Calculated properties

r2SCAN+rVV10 gives PH3 adsorbed on Si0.5Ge0.5(100), with OH on each dimer's Si and H on its Ge, on alternate sides of the row (coverage 0.82 per nm², intact) (remark: not checked against measurements; one random arrangement of the alloy) a binding energy to the surface (negative if bound) of -0.33 eV.
rev-vdW-DF2//r2SCAN+rVV10 gives CO2 adsorbed on bare α-quartz SiO2(0001), closed by siloxane bridges (coverage 0.70 per nm², intact) (remark: not checked against measurements) a binding energy to the surface (negative if bound) of -0.17 eV.
r²SCAN gives Cl on O's site in amorphous Ga-Zn oxide (Ga:Zn = 2:1) (charge -1, as a chloride ion, with two electrons trapped near it, with Cl bonded to Ga at 2.23 Å, Zn at 2.44 Å) (remark: a learned potential made the glass) a highest harmonic frequency from a partial Hessian of the defect atoms only of 326 cm⁻¹ and a q_Bader of that Cl of -0.64 e.
harmonic transition-state theory on rev-vdW-DF2 predicts that the elementary step Al(CH3)2ClF* + TiF3* → Ti(CH3)F3* + Al(CH3)ClF* on Al-terminated Al3Ti(110) (remark: this method missed its lab check on barriers) has a log10 of the reverse rate coefficient in s⁻¹ per surface site at 300 °C, for unit coverages of the reacting species of -2.9.